DFT results

compound & case & theory & remark & distance from the Cu atom to its nearest neighbour, Se (charge +4) [Å] & displacement of the Cu atom from the lattice site (charge +4) [Å] & distance from the Cu atom to its nearest neighbour, Se (charge +2) [Å] & displacement of the Cu atom from the lattice site (charge +2) [Å] & distance from the Cu atom to its nearest neighbour, Se (charge -2) [Å] & displacement of the Cu atom from the lattice site (charge -2) [Å] \\
\hline
antimonselite (antimony(III) selenide) & $\mathrm{Cu_{Sb}}$ defect, Wyckoff position 4c, coordinated by 5 Se at an average distance of 2.84 Å & HSE06 hybrid DFT & this charge state isn't settled & 2.35 & 2.08 & 2.43 & 1.77 & 2.36 & 1.09 \\